First-principles data

compound & symmetry & system & functional & remark & result \\
\hline
gas-phase dissociative ionization e⁻ + Hf(OMe)4(SMe2) → Hf(OMe)3(SMe2) + OCH3⁺ (rearranged) + 2 e⁻ & - & - & r2SCAN-D4//ωB97X-D3(BJ) & not checked against measurements & thermodynamic energy threshold E$_{thr}$ at 0 K 12.30 eV \\
Ru diffusion along the Σ5 (001) twist grain boundary in fcc Ir & - & - & PBEsol & the same calculation in r2SCAN missed its lab check & energy of substitutional Ru above the most favourable Ru configuration there 0.00 eV; ΔE(Ru_Ir–V_Ir) vs. the lowest-energy Ru configuration there 1.40 eV; E(Ru interstitial or interstitialcy) − E(most stable Ru state there) 2.71 eV \\
TiSi$_2$ & Fddd, No. 70 & randomly distributed W_Ti substitutional defects, Ti-site fraction 36%, overall site fraction 11.9/100 & PBEsol & - & root mean square deviation (RMSD) of atomic positions from the lattice sites 0.04 Å; greatest principal strain in any simulation cell with respect to the perfect crystal of equal volume, uncertain by ≤2 points 1.1 % \\
hexagonal GaN & - & Be interstitial next to a Fe substitutional on Ga, charge +2, spin 5/2, about Cs symmetry, nucleus: Ga with 4 N at 1.94 to 1.96 Å, 3.19 Å from the atom with the most spin, mean of 2 alike & PBEsol on HSE06 geometries & - & ⁶⁹Ga quadrupolar coupling constant C$_Q$ 5.63 MHz; integrated spin magnetization in the atom's Voronoi volume 0.014 electrons \\
wurtzite ZnO & - & S substitutional on O next to a N substitutional on O, charge +2, spin 1/2, about C1 symmetry, nucleus: O with 4 Zn at 1.95 to 2.00 Å, 3.85 Å from the atom with the most spin & PBEsol on HSE06 geometries & - & isotropic part of the ¹⁷O hyperfine tensor -11.8 MHz; ¹⁷O dipolar hyperfine coupling T (A∥ = a$_{iso}$ + 2T) -8.24 MHz; ¹⁷O C$_Q$ -0.97 MHz; integrated spin magnetization in the atom's Voronoi volume 0.053 electrons \\
hydroxylated m-HfO$_2$($\bar{1}$11) with 2.3 terminal OH, 2.3 bridging OH and 2.3 H$_2$O per nm² & - & C atom (in C4F5; bonded to 2 C and F; C-C 1.33 to 1.43 Å, C-F 1.36 Å) of reacted hexafluorobutadiene (split into F (on Hf) and C4F5 (on O)), coverage = 0.76/nm2 & PBEsol ΔSCF on r2SCAN+rVV10 geometries & its lab check passed, but had no case like this; other products may be lower & C 1s binding energy (referenced to the vacuum level of the adsorbate-free surface, calibrated to one measured line) 292.11 eV \\
amorphous In-Ga oxide (In:Ga = 1:5) & - & O atom (bonded to 3 Ga at 1.78 to 2.03 Å), defect-free, quenched sample 3 & LAK on r2SCAN geometries & such values missed their lab check; a learned potential made the glass & ¹⁷O quadrupole coupling constant (C_Q) 4.49 MHz \\
amorphous Ga-Zn-O with Ga:Zn = 1:5 & - & O atom (of a hydroxyl; neighbours Zn at 1.94 Å (which has 4 O), Zn at 2.01 Å (4 O), Zn at 2.10 Å (4 O); H at 0.994 Å; 0.99 Å from the defect) at interstitial H (charge +1; as a hydroxyl; nearest metals Zn at 2.5 Å, Ga at 2.5 Å, Zn at 2.5 Å, Zn at 2.6 Å and Zn at 2.7 Å) & r²SCAN & such values missed their lab check; a learned potential made the glass & ¹⁷O quadrupole coupling constant (C_Q) -4.35 MHz; asymmetry parameter η of the electric field gradient tensor 0.81 \\